Task: estimate the r²SCAN result for orthorhombic MgCd₂Se₃ (Cmc2₁) (carriers: electrons, per-atom: 0.1).
Answer: r2SCAN superconducting transition temperature at a doping of 0.1 electrons per atom 6.6 K, anisotropic T_c at a doping of 0.1 electrons per atom (r2SCAN) 6.8 K, λ (r2SCAN, electron doping of 0.1 e/atom) 1.32 and r2SCAN logarithmically averaged phonon energy ħω_log with 0.1 added electrons per atom 5.5 meV